Calculated properties

α-NaFeO2-type SrHfN2 (R-3m) was studied in r²SCAN, where its volume equals 14 Å³/atom.
In3Al2P2Sb3 (R3m) was studied in HSE06, where its volume equals 29 Å³/atom.
Within r²SCAN, TaMnCoAl (F-43m) is found to have a volume of 13 Å³/atom.
In2SeBr2Cl2 (Fmmm) was studied in B1WC, where its volume equals 31 Å³/atom.